First-principles data

Compound & System & Functional & Remark & Closest bonding distance of adsorbate S to surface Ru [Å] & Largest change in S–H bond distance upon adsorption [Å] & Largest change in S–C bond distance upon adsorption [Å] \\
\hline
ethanethiol on the clean Ru(0001) surface & non-dissociative adsorption, θ = 0.99 nm⁻² & r2SCAN+rVV10 & at best metastable, as a reacted form is lower in r2SCAN+rVV10 & 2.30 & 0.020 & 0.016 \\